Task: estimate the hybrid DFT (HSE06) result for O-vacancy defect in an a-In-Zn-O film composition of In:Zn = 5:1 (atomic) (site-averaged, Fermi level at the conduction band minimum (n-type limit), ½O₂ reference) (remark: a learned potential made the glass; not checked against measurements).
Answer: formation energy (charge +2) 2.00 eV

Q: What does RPBE//rev-vdW-DF2 give for NbH₂(ads) on NbSi₂(101̄2) with Si termination (remark: the same calculation in rev-vdW-DF2 missed its lab check; the surface itself rearranges)?
A: The formation energy (against Nb(s) and H2(g)) is -0.32 eV.

Q: What does DFT (r2SCAN) give for interstitial H near the interface of amorphous SiO2 on amorphous InGaZnO4 (model 2) (0.6 Å into the amorphous InGaZnO4 from interface 1, bonded to 1 O at charge +1, bonded to 1 In + 1 Zn at charge -1, Fermi level at the VBM of amorphous InGaZnO4, against H2 molecules) (remark: one site in one model; not checked against measurements)?
A: The formation energy (charge -1) is 2.33 eV.

Task: estimate the DFT (r2SCAN) result for N on O's site in amorphous In-Zn oxide (In:Zn = 1:1) (at an O site originally bonded to Zn at 1.97 Å, In at 2.17 Å, In at 2.17 Å, In at 2.22 Å, Fermi level at the conduction band minimum, against ½N2 and ½O2) (remark: a learned potential made the glass; not checked against measurements, and a related check on crystals missed; a single hole may be bound too weakly; one site in one model).
Answer: formation energy (charge 0) 4.97 eV

Q: What does DFT (r2SCAN) give for a neutral vacancy on the Si sublattice in MoSi₂ (moly disilicide) in I4/mmm (chemical potentials bounded by the elemental phases or spontaneous vacancy formation, competing compounds not considered) (remark: not checked against measurements; may not be converged with the cell's size)?
A: The formation energy (Mo-rich) is 1.71 eV and the formation energy (Si-rich) is 2.41 eV.

Q: What does r2SCAN+rVV10//rev-vdW-DF2 give for Ta(NH3)Cp(CO) adsorbed on N-terminated ε-TaN(10-11) (remark: the same calculation in rev-vdW-DF2 missed its lab check)?
A: The formation energy (against Ta(s), CH4(g), H2O(g), NH3(g) and H2(g)) is 3.39 eV.

Task: estimate the optB88-vdW//rev-vdW-DF2 result for NH₂* on Ru(101̄1) (remark: the same calculation in rev-vdW-DF2 missed its lab check).
Answer: formation energy (against NH3(g) and H2(g)) -1.02 eV

Q: What does r2SCAN+rVV10//rev-vdW-DF2 give for adsorbed CCHCHC on Ir(211) with preadsorbed O at 5.5 atoms/nm² (lateral cell area: 1.09 nm²) (remark: the same calculation in rev-vdW-DF2 missed its lab check on clean surfaces)?
A: The formation energy (against CH4(g) and H2(g)) is 4.75 eV and the change in adsorption energy from the clean surface (positive if weaker) is 0.69 eV.

Q: What does RPBE//rev-vdW-DF2 give for CH on Co/Si-terminated CoSi(100) in the presence of preadsorbed silicon (16.2 × 10¹⁴ atoms/cm²) (lateral cell area: 1.17 nm²) (remark: the same calculation in rev-vdW-DF2 missed its lab check on clean surfaces; the surface itself rearranges; the layer rearranges into a lower form than its reference; the layer is metastable)?
A: The formation energy (against CH4(g) and H2(g)) is 0.32 eV and the change in adsorption energy from the clean surface (positive if weaker) is -1.39 eV.

Q: What does RPBE//rev-vdW-DF2 give for CH₃C(CH₂)(CH₃)NH₂ on β-Mo₂N(001) with both Mo and N atoms in the terminating layer (remark: the same calculation in rev-vdW-DF2 missed its lab check)?
A: The formation energy (against CH4(g), NH3(g) and H2(g)) is 3.25 eV.

Task: estimate the optB88-vdW//rev-vdW-DF2 result for C2H5 adsorbed on Mo(321) (remark: the same calculation in rev-vdW-DF2 missed its lab check).
Answer: formation energy (against CH4(g) and H2(g)) 0.22 eV

Q: What does HSE06 (relaxed in HSE06) give for interstitial O in a non-crystalline In-Ga-Zn mixed oxide (In:Ga:Zn = 3:2:1 by moles of metal) (at a site where it rests at charge 0 as a peroxide ion, with O bonded to In at 2.11 Å, In at 2.34 Å, In at 2.56 Å, and O bonded to In at 2.17 Å, In at 2.26 Å, In at 2.31 Å, Fermi level at the conduction band minimum, against ½O2) (remark: a learned potential made the glass; not checked against measurements, and a related check on crystals missed; one site in one model; includes a lasting rearrangement of the glass)?
A: The formation energy (charge -1) is 0.43 eV and the formation energy (charge -2) is -0.94 eV.

Q: What does hybrid DFT (HSE06) give for oxygen interstitial defect in a-In-Zn-O, In/Zn = 2/1 (at a site where it rests at charge 0 as a peroxide ion, with O bonded to In at 2.22 Å, In at 2.25 Å, and O bonded to In at 2.22 Å, In at 2.31 Å, Zn at 2.40 Å, Fermi level at the conduction band minimum, against ½O2) (remark: a learned potential made the glass; not checked against measurements, and a related check on crystals missed; a single hole may be bound too weakly; one site in one model)?
A: The formation energy (charge -1) is 0.57 eV.

Q: What does DD-PBE0 give for F on O's site in amorphous In-Zn oxide (In:Zn = 1:3) (at an O site originally bonded to Zn at 1.95 Å, Zn at 1.99 Å, Zn at 2.04 Å, In at 2.08 Å, Fermi level at the conduction band minimum, against ½F2 and ½O2) (remark: a learned potential made the glass; not checked against measurements; one site in one model; may include the glass's own relaxation; the ion has left its site, so it's more like an interstitial near a neutral vacancy)?
A: The formation energy (charge -1) is 0.05 eV.

Task: estimate the r2SCAN+rVV10//rev-vdW-DF2 result for RhH(PF₃) on Si-terminated RhSi(011) (MnP prototype, axes b < a < c) (remark: the same calculation in rev-vdW-DF2 missed its lab check).
Answer: formation energy (against Rh(s), HF(g), PH3(g) and H2(g)) -3.42 eV

Q: What does DFT (r2SCAN) give for interstitial O in amorphous In2O3 (at a site where it rests at charge 0 as a peroxide ion, with O bonded to In at 2.18 Å, In at 2.49 Å, In at 2.54 Å, and O bonded to In at 2.11 Å, In at 2.36 Å, In at 2.45 Å, Fermi level at the conduction band minimum, against ½O2) (remark: a learned potential made the glass; not checked against measurements, and a related check on crystals missed; one site in one model)?
A: The formation energy (charge 0) is 0.99 eV and the formation energy (charge -2) is -0.69 eV.

Q: What does hybrid DFT (HSE06) give for fluorine interstitial defect in a-Ga-Zn-O, Ga/Zn = 5/1 (at a site where it rests at charge -1 as a fluoride ion, with F bonded to Ga at 1.87 Å, Fermi level at the conduction band minimum, against ½F2) (remark: a learned potential made the glass; not checked against measurements; one site in one model)?
A: The formation energy (charge -1) is -3.55 eV.

Task: estimate the rev-vdW-DF2 result for Sc(CH₃NCH₂)(N(CH₃)₂) on Al₃Sc(111) terminated by both Al and Sc (remark: this method missed its lab check).
Answer: formation energy (against Sc(s), CH4(g), NH3(g) and H2(g)) 1.50 eV

Q: What does rev-vdW-DF2 give for CH₃N(CH₂)CHCN(CH₂)CH₃* on the Ni-terminated δ-Ni₂Si(100) surface (axes b < a < c) (remark: this method missed its lab check)?
A: The formation energy (against CH4(g), NH3(g) and H2(g)) is 6.33 eV.

Q: What does HISS give for interstitial H near the interface of Hf₀.₅Zr₀.₅O₂/SiO₂ on Si(001) (0.3 Å into the amorphous SiO2 from interface 4, the lower (001) face of Si against SiO2, bonded to 1 O at charge +1, bonded to 1 Si at charge -1, Fermi level at the VBM of Si, against H2 molecules) (remark: one site in one model; its depth differs with its charge; not checked against measurements)?
A: The formation energy (charge -1) is 1.56 eV.

Q: What does hybrid DFT (HSE06) give for interstitial H in a non-crystalline In-Ga-Zn mixed oxide (In:Ga:Zn = 2:2:1 by moles of metal) (mean over 3 sites with 2 Ga around the hydroxyl's O, Fermi level at the conduction band minimum, against ½H2) (remark: a learned potential made the glass; not checked against measurements)?
A: The formation energy (charge +1) is -0.66 eV.

Q: What does r2SCAN+rVV10//rev-vdW-DF2 give for Ti(C₂H₄)I₃(ads) on Al₃Ti(110) with Al termination (remark: the same calculation in rev-vdW-DF2 missed its lab check; may include the slab's own magnetism; some starts fell apart, so it may be short-lived)?
A: The formation energy (against Ti(s), CH4(g), HI(g) and H2(g)) is -4.02 eV.

Q: What does DFT (r2SCAN) give for interstitial H near the pseudomorphic Al₀.₂₅Ga₀.₇₅N/GaN(0001) interface (0.1 Å into the Al0.25Ga0.75N from interface 2, the N face, (000-1), of GaN against Al0.25Ga0.75N, bonded to 1 Ga + 1 N at charge +1, bonded to 1 Al + 2 Ga at charge -1, Fermi level at the VBM of GaN, against H2 molecules) (remark: one site in one model; its depth differs with its charge; not checked against measurements)?
A: The formation energy (charge +1) is -0.03 eV.

Q: What does HISS give for Si-site C near the boundary between SiO₂ and polar-face 4H-SiC (0.8 Å into the 4H-SiC from interface 1, the Si face, (0001), of 4H-SiC against SiO2, at a site bonded to 3 C + 1 O, Fermi level at the VBM of 4H-SiC, against graphite and Si) (remark: one site in one model; not converged with the cell's size; not checked against measurements)?
A: The formation energy (charge -2) is 12.10 eV.